Calculated properties

Cl-covered Ge(001)-2×1, neutral Bi atom on Ge's site, 1.28 nm² cell
functional: HSE06-D3(BJ)//r2SCAN+rVV10
remark: r2SCAN+rVV10 missed its lab check; includes a rearrangement of the surface; other bonds change too; the dopant has lost some of that site's bonds
segregation energy from layer 9 to the surface layer, negative if favorable: -0.59 eV

A-type lanthanum oxide, F-for-O substitution (FO), 6-fold La-coordinated O site, mean distance 2.73 Å, total magnetic moment 1 μB for q = 0 and 0 μB for q = -1, metastable configuration for q = -1
functional: DD-r2SCAN
remark: the host also self-traps holes; such values missed their lab check
PL FWHM (0 K, hole capture, initial charge -1): 0.42 eV

MoSi2 [I4/mmm], O trapped at a vacancy of Mo, O next to 3 Si
functional: r2SCAN
remark: rough, from a coarse k-mesh
Ω_rel: 1.1 Å³

gaseous SnC2H6S in the saturated vapor over solid Sn3(Me)6S3, molecular crystal, space group P43212, 4 formula units per primitive cell
functional: r2SCAN+rVV10//rev-vdW-DF2
remark: the same calculation in rev-vdW-DF2 missed its lab check on differences between like compounds; melting and decomposition are ignored
mole fraction at the temperature giving a vapor pressure of 1 Torr: 6.8e-16

bare CoSi2(111), ending in a Si-Co-Si trilayer, ordered monolayer of the carboxylic acid C7H6O2 (R-COOH → RCOO* + ½ H2, R = phenyl), 3.28 molecules/nm², 2 per cell
functional: r2SCAN+rVV10 on rev-vdW-DF2 geometries
remark: this kind of calculation missed its lab check; such changes were mostly too negative
work function change upon coating: -2.60 eV

amorphous phase of In-Ga-Zn-O with 3:1:2 cation stoichiometry, O atom (bonded to 1 In and 2 Ga; 3.58 Å from the defect) at an O vacancy holding one H (charge +1; as H on metal; the missing O was bonded to 1 In and 2 Zn; nearest metals Zn at 1.9 Å, Zn at 2.0 Å, In at 2.1 Å, In at 3.3 Å and Ga at 3.4 Å)
functional: r2SCAN
remark: such values missed their lab check; a learned potential made the glass
nuclear quadrupole coupling constant C_Q of ¹⁷O: 4.32 MHz
asymmetry η_Q of the quadrupole coupling tensor: 0.58

[TiF2(OH)3(H2O)]²⁻(aq), six-coordinate octahedral, total spin 1/2
functional: B3LYP-D4/C-PCM with no outer waters
d_min(Ti–F): 1.981 Å
longest Ti–F bond distance: 2.028 Å
shortest titanium–hydroxide bond length: 2.002 Å
longest Ti–OH bond: 2.053 Å
Ti–O_w bond distance: 2.432 Å

a-InGaZnO4 (6.9 OH/nm²), reaction O-ZnMe* + H2O → O-Zn(OH)* + CH4 (co-reactant's ligand exchange; following O-H* + ZnMe2 → O-ZnMe* + CH4; the grafted Zn is bonded to two O of the surface), 1.16 nm² surface cell
functional: r2SCAN+rVV10
remark: one patch of a glass that a learned potential made
E_HOMO − E_vac of the slab before the reaction step: -6.03 eV
slab LUMO energy relative to vacuum before the reaction step: -4.20 eV
change in the supercell dipole moment along the outward surface normal from the pre-reaction surface to the TS: 0.69 e Å

gaseous P(NH2)(NHtBu)2⁺, doublet, cation of: aminobis(tert-butylamino)phosphine
functional: ωB97X-D3(BJ)
Hirshfeld charge of the phosphorus atom: 0.45 e
Hirshfeld fragment charge of the amide (NH2) ligand: 0.12 e
Hirshfeld charge on each tert-butylamido ligand: 0.22 e
net Hirshfeld spin population at the P site: 0.47
Hirshfeld spin population on the NH2 ligand: 0.14
Hirshfeld spin population on each tert-butylamido ligand: 0.20

hydroxylated (001) face of monoclinic-phase ZrO2 bearing 7.5 bridging OH groups per square nanometer, surface Zr atom (bonded to 6 O, and to O of the adsorbate; 1.1 Å below the adsorbate-free surface's top heavy atom) beside the adsorbed product of the step O-Hf(NEtMe)3* + H2O → O-Hf(NEtMe)2(OH)* + HNEtMe (earlier: Hf(NEtMe)4 binds at O-H and loses NEtMe as HNEtMe), θ = 0.93 nm⁻²
functional: PBEsol ΔSCF on r2SCAN+rVV10 geometries
remark: its lab check passed, but had no case like this; its calibration, in a metal, may not carry over; the product may have lower forms; less sure for a transition metal in a compound
BE(Zr 3d5/2) relative to E_vac of the surface prior to adsorption (single-line experimental calibration): 186.16 eV

aqueous conversion of [MoO2(C6H4O2)(C6H5O2)(H2O)]⁻ (distorted octahedral, singlet, ligand bound by 3 phenolic O, protonated at phenolic O) to [MoO2(C6H4O2)(C6H5O2)]⁻ (trigonal bipyramidal, singlet, ligand bound by 3 phenolic O, protonated at phenolic O), balanced by liquid water; ligand, in any protonation state: catecholate
functional: r2SCAN-D4/SMD//B3LYP-D4 with no outer waters
remark: not checked against measurements
standard Gibbs energy difference (products − reactants) at 25 °C: 1.2 kJ/mol

reaction Al(acac)I* → Al(acac)* + I* on Al/Cu-terminated θ-CuAl2(101), acac: acetylacetonate
functional: rev-vdW-DF2
remark: this method puts whole depositions too far uphill
reaction energy with each species adsorbed separately: 0.37 eV

C4H5O5⁻ anion in water, singlet, protonated at alcohol O and carboxyl O; ligand, in any protonation state: L-malate
functional: B3LYP-D4/C-PCM with no outer waters
distance from the most positive H to its bonded O atom: 0.977 Å
zero-point vibrational energy: 254.0 kJ/mol

the gas-phase silylation ScCl3 + SiH2Cl2 → Sc(SiHCl2)Cl2 + HCl
functional: ωB97X-D3(BJ)
remark: a species has a lower isomer; an atom bridges the metal and another atom in the product
distance between the newly bonded Sc and Si atoms in the first product: 2.62 Å
Sc-Si Mayer BO (bond formed, product 1): 0.72
Hirshfeld charge of Sc in the first product: 0.49 e

monoclinic hafnium oxide, Ta–Y defect pair (TaHf–YHf), charge -1, spin 1/2, about C1 symmetry, nucleus: O with 3 Hf at 2.11 to 2.28 Å and 1 Ta at 2.21 Å, 2.21 Å from the atom with the most spin
functional: r2SCAN on HSE06 geometries
remark: the sign means little, as η is near 1
C_Q(¹⁷O): -1.20 MHz

HF2⁻-mediated Si–Si scission of SiH3-SiH3 (a cluster representing silicon) in aqueous medium, 4 additional explicit waters, etchant concentration 1 mol/L, associative mechanism, alternative to the lowest-energy path located
functional: PBE0-D3(BJ)/SMD//B3LYP-D4
remark: this method missed its lab check
effective activation Gibbs energy at 25 °C (maximum rise above the lowest preceding minimum, reactants included): 98.0 kJ/mol